Within DFT-PBEsol, monoclinic GeSi2N4 [P21/m] (+1.5% biaxial strain parallel to (001)) (remark: doubtful) is found to have an E_strained − E_unstrained of 6.181 meV/atom.